Computed values

Calculations on Pd4Pt4Fe (1 1 0) [I4/mmm] (17.4 Å slab) with EAM (force field) yield a γ_surf of 1.8 J m-2.
Calculations on FeSeO (0 1 0) [P2_1/c] (5.2 Å slab) with r2SCAN (remark: doubtful: it includes the strain energy of another functional's geometry) yield a γ_surf of 0.3 J m-2.
With N12, we obtain for the (110) surface of Mg2NbIr [F-43m] (18.0 Å film) (remark: doubtful: it includes the strain energy of another functional's geometry) a γ_surf of 2.0 J m-2.
With r2SCAN, we obtain for CoHfSi3 (1 0 0) [Cmmm] (7.6 Å slab) a γ_surf of 1.9 J m-2.
With SevenNet-l3i5 (machine-learned potential), we obtain for Sn2Ni3CuSb (0 1 0) [Cm] (8.0 Å slab) a γ_surf of 1.0 J m-2.
With PBEsol, we obtain for PdRh4Ta5 (1 0 1) [P4/mmm] (11.2 Å slab) a γ_surf of 2.9 J m-2.
Calculations on SnPd2Ca (1 0 0) [Pna2_1] (7.5 Å slab) with PBEsol yield a γ_surf of 1.1 J m-2.
With LDA, we obtain for the (100) surface of Mg5Zn4 [I4/mmm] (17.5 Å film) (remark: doubtful: it includes the strain energy of another functional's geometry) a γ_surf of 0.8 J m-2.